First-principles data

Si1 Ti2 (space group Fm-3m) | GGA-PBE | net magnetization 0.14 Bohr magnetons per atom